First-principles data

MoSbF8 (C2/m, #12)
functional: r²SCAN+U
magnetization M: 0.00 Bohr magnetons per atom

MnO2 (I41/amd)
functional: r²SCANh
magnetization M: 0.00 Bohr magnetons per atom

NaZnPSe4 (I-4)
functional: r²SCAN+rVV10
magnetization M: 0.00 Bohr magnetons per atom

LiTi2Tc (P4/mmm, #123)
functional: r2SCAN
magnetization M: 0.27 Bohr magnetons per atom

FeBeB4 (F-43m, #216)
functional: PBE
magnetization M: 0.00 Bohr magnetons per atom

Li3Mg3Cu (R3m, #160)
functional: r2SCAN
magnetization M: 0.00 Bohr magnetons per atom

double perovskite Ba2MgMoO6
functional: r²SCAN+U
magnetization M: 0.00 Bohr magnetons per atom

PrRuSi2 (P2_1/m, #11)
functional: PBE
remark: 4f moments left out
magnetization M: 0.00 Bohr magnetons per atom

rock-salt tin selenide
functional: HSE06
magnetization M: 0.00 Bohr magnetons per atom

LiCu2P2 (I4/mmm, #139)
functional: r2SCAN
magnetization M: 0.00 Bohr magnetons per atom

Ta2CCl2 (R-3m)
functional: r²SCAN+rVV10
magnetization M: 0.00 Bohr magnetons per atom

SrAl2Ge2 (P-3m1, #164)
functional: r²SCANh
magnetization M: 0.00 Bohr magnetons per atom